DFT results

We ran GGA-PBEsol on cubic Fr2MoAgCl6 [Fm-3m, no. 225] and found that its bulk modulus is 34 GPa. When orthorhombic AlAsO4 [Cmmm, no. 65] is calculated with HSE, the calculated smallest direct gap is 3.670 eV and the hole mass (harmonic mean over directions) is 1.267 m_e. We ran WC on Sr2SeS [P4/mmm] and found that its calculated band gap is 2.24 eV. When rhombohedral AsAt3 [R-3, no. 148] (at p = 3 GPa) is calculated with HSE06+D3, the calculated band gap is 1.81 eV. We ran B3LYP on tetragonal CdAl2Te4 [P-42m, no. 111] (same cell size and shape as ZnAl2Te4) and found that its calculated smallest direct gap is 2.651 eV. We ran GGA-PBEsol on monoclinic CdHg2ZnS4 [Cm, no. 8] (uniaxially strained by -1.5% along [100]) and found that its calculated smallest direct gap is 0.327 eV. We ran MS-PBEl on 2H-ZnS (uniaxially strained by -1.2% along [11-20]) and found that its energy relative to the unstrained cell is 1.063 meV/atom and its uniaxial stress, positive in tension is -1.381 GPa. When rhombohedral Li3NbS3Te [R3m, no. 160] (under biaxial strain of +2% in the (0001) plane) is calculated with GGA-PBEsol (remark: without LO-TO splitting), the top optical phonon is 472 cm⁻¹.